| Compound | Symmetry | Method | Result |
|---|---|---|---|
| Se | Cc, No. 9 | r²SCAN+rVV10 | distance to the next valence band 0.00 eV |
| MnInTaO<sub>6</sub> | P4<sub>2</sub>nm, No. 102 | r²SCAN+U shifted to the HSE06 gap | onset of direct absorption at 1 per μm 3.26 eV; theoretical onset above band gap 0.46 eV; onset of direct absorption at 10 per μm 3.64 eV; direct absorption at 589 nm 0.00 per μm; efficiency of an ideal solar cell 0.5 μm thick by direct absorption 2.5 % |
| Ba6RhPd2Au | R3 | r2SCAN | resistivity times mean free path along worst axis 54.4 ×10⁻¹⁶ Ω m²; spin polarisation of current -22 % |
| TlTcBr<sub>6</sub> | C2/m, No. 12 | r²SCAN+rVV10 shifted to the HSE06 gap | refractive index at 589 nm (at 52° from a) 0.76; refractive index at 589 nm (along b) 2.34; refractive index at 589 nm (at 33° from c) 3.21 |
| LiTlMg<sub>2</sub>Cl<sub>6</sub> | C2/c, No. 15 | r²SCAN+rVV10 | formation energy -1.91 eV per atom |
| Gd<sub>2</sub>Ag<sub>2</sub>SeS<sub>3</sub> | Cm, No. 8 | r2SCAN | mean Bader basin volume (Ag) 20.7 Å³; mean Bader basin volume (Gd) 16.7 Å³; mean Bader basin volume (Se) 29.6 Å³; mean Bader basin volume (S) 26.8 Å³ |
| BaPd<sub>6</sub>In<sub>6</sub> | Immm, No. 71 | r2SCAN | field gradient Vzz (Ba) -4.63 ×10²¹ V/m²; field gradient's asymmetry (Ba) 0.65; quadrupole coupling size (Ba) 26.4 MHz; highest NQR line (Ba) 14.1 MHz |
| CaCl3F12 | R3c | r2SCAN | field gradient Vzz (Ca) 0.98 ×10²¹ V/m²; field gradient's asymmetry (Ca) 0.00; quadrupole coupling size (Ca) 0.964 MHz; highest NQR line (Ca) 0.207 MHz; field gradient Vzz (Cl) -64.6 ×10²¹ V/m²; field gradient's asymmetry (Cl) 0.04 |